{"formula": "PbSiN2", "sg": "I-42d", "xc": "hybrid DFT (HSE06)", "formation energy [eV atom⁻¹]": -0.28}
{"formula": "Ni₅ZnAl₂", "sg": "No. 65", "xc": "DFT-LDA", "remark": "doubtful: it includes the strain energy of another functional's geometry", "formation energy [eV atom⁻¹]": -0.50}
{"formula": "MgZnLa4N4", "sg": "Cmmm", "xc": "rev-vdW-DF2", "remark": "doubtful: it includes the strain energy of another functional's geometry", "formation energy [eV atom⁻¹]": -1.11}
{"formula": "TiV2TaSi4", "sg": "Pmm2", "xc": "DFT-LDA", "remark": "doubtful: it includes the strain energy of another functional's geometry", "formation energy [eV atom⁻¹]": -0.41}
{"formula": "K2Ag2TiS4", "sg": "C222", "xc": "PET-MAD-S 1.6 (machine-learned potential)", "formation energy [eV atom⁻¹]": -1.17}
{"formula": "Ag₂HgGeTe₄", "sg": "No. 121", "xc": "PBEsol+D3(BJ)", "remark": "doubtful: it includes the strain energy of another functional's geometry", "formation energy [eV atom⁻¹]": 0.06}
{"formula": "SrRh₂Zn", "sg": "No. 166", "xc": "DFT (r2SCAN)", "formation energy [eV atom⁻¹]": -0.34}
{"formula": "Pt₄CuAgGa₂", "sg": "No. 65", "xc": "PET-OMat-S (machine-learned potential)", "formation energy [eV atom⁻¹]": -0.39}
{"formula": "CuGaSeS", "sg": "No. 24", "xc": "DFT-LDA", "formation energy [eV atom⁻¹]": -0.57}
{"formula": "Sr2SnS3Se", "sg": "Ama2", "xc": "DFT (r2SCAN)", "formation energy [eV atom⁻¹]": -1.60}
{"formula": "ScTiB4", "sg": "P6/mmm", "xc": "rev-vdW-DF2", "formation energy [eV atom⁻¹]": -0.99}
{"formula": "In₄Al₂As₃P₃", "sg": "No. 156", "xc": "DFT (PBEsol)", "formation energy [eV atom⁻¹]": -0.28}